DFT results

Within r2SCAN, monoclinic Mg$_{3}$Pd$_{2}$Ga$_{4}$ (space group C2/m) is found to have an unscreened plasma energy of the conduction electrons of 5.85 eV, a minimum unscreened ħω_p over polarizations of 5.29 eV, a lowest plasmon energy ħω_pl of 13.97 eV, a localised surface plasmon Q factor (−ε$_{1}$/ε$_{2}$) for 633 nm light of 0.34, a solar absorptance α$_{s}$ (opaque) of 30 % and a luminous transmittance of a 10 nm thick film of 17 %. Within r2SCAN, tetragonal ScZr$_{4}$Pd$_{5}$ (space group P4/mmm) is found to have a nearest-neighbour Sc–Pd distance of 2.83 Å and a nearest-neighbour Zr–Pd distance of 2.88 Å. cubic TiCoCuZn (space group F$\bar{4}$3m) was studied in r2SCAN, where its lightness in the CIE L*a*b* color space equals 76, its a* coordinate in CIELAB color space equals 1, its CIE b* equals 2 and its C* value in CIELAB color space equals 2. Within r2SCAN, rhombohedral CaNi$_{2}$Sb (space group R$\bar{3}$m) is found to have an E$_{f}$ of -0.4 eV per atom. monoclinic C$_{8}$H$_{7}$KO$_{2}$Se (space group P2$_{1}$/c) was studied in r²SCAN+rVV10, where its EFG V$_{zz}$ (K) equals 1.19 ×10²¹ V/m², its EFG asymmetry parameter η at the K site equals 0.58, its K NQCC (absolute value) equals 1.74 MHz, its K NQR frequency ν$_{NQR}$ (highest line) equals 0.917 MHz, its EFG V$_{zz}$ (Se) equals 41.5 ×10²¹ V/m² and its EFG asymmetry parameter η at the Se site equals 0.70. triclinic Cs$_{3}$InP$_{2}$ (space group P$\bar{1}$) was studied in r²SCAN+rVV10, where its E above hull equals 0.0 meV/atom, its atomisation energy per atom equals 2.56 eV per atom and its density equals 4.25 g/cm3. Within r²SCAN+rVV10, orthorhombic Er$_{5}$Sb$_{3}$ (space group Pnma) is found to have a nearest-neighbour Er–Sb distance of 2.95 Å. Within r²SCAN+rVV10, AgHgUBr₆ (space group #163) is found to have a net magnetic moment μ of 0.0 Bohr magnetons per atom. hexagonal NbMoCo$_{6}$ (space group P$\bar{6}$m2) was studied in r2SCAN, where its 400–700 nm absorption cross section per volume of a sphere in water in the small-particle limit equals 6.2 μm²/μm³ and its 700–1350 nm absorption cross section per volume of a sphere in water in the small-particle limit equals 2.0 μm²/μm³. triclinic C$_{11}$H$_{10}$N$_{2}$O$_{5}$S (space group P$\bar{1}$) was studied in r²SCAN+rVV10 shifted to the HSE06 gap, where its index of refraction at 589 nm for light polarized 36° from the c-axis equals 1.58, its refractive index at 589 nm for light polarized at 26° to b equals 1.77 and its principal refractive index at 589 nm (49° from a) equals 1.80. Within r²SCAN+U, A-site-ordered perovskite SmCu₃Fe₄O₁₂ is found to have a number of electrons in occupied 5d states per Sm atom of 1.2, a band center ε_5d − E$_{VBM}$ of occupied Sm states of -3.17 eV, a number of electrons in occupied 3d states per Cu atom of 9.1, a band center ε_3d − E$_{VBM}$ of occupied Cu states of -3.92 eV, a number of electrons in occupied 3d states per Fe atom of 5.6 and a band center ε_3d − E$_{VBM}$ of occupied Fe states of -5.51 eV. Within r²SCAN with spin–orbit coupling, orthorhombic ZnBeSe$_{2}$ (space group Pmn2$_{1}$) is found to have an electronic band gap at the r2SCAN+SOC level of 2.83 eV. monoclinic Am$_{2}$O$_{2}$At (space group C2/m) was studied in r2SCAN, where its calculated full band gap of the gapped spin channel equals 3.06 eV. triclinic C$_{14}$H$_{15}$NO$_{6}$ (space group P$\bar{1}$) was studied in r²SCAN+rVV10, where its m*$_{h}$ (19° off [011]) equals 25 m_0. Rb6GaAs3 (space group P21/m) was studied in r²SCAN+rVV10, where its number of electrons in occupied 4p states per Rb atom equals 6.0, its band center ε_4p − E$_{VBM}$ of occupied Rb states equals -12.40 eV, its number of electrons in occupied 4s states per Ga atom equals 1.1, its band center ε_4s − E$_{VBM}$ of occupied Ga states equals -6.40 eV, its number of electrons in occupied 4p states per Ga atom equals 2.0 and its number of electrons in occupied 4s states per As atom equals 1.7. Within HSE06, tetragonal Tl$_{2}$VCl$_{5}$F (space group I4mm) is found to have a highest V on-site moment magnitude within atom-centered spheres of 0.76 μB.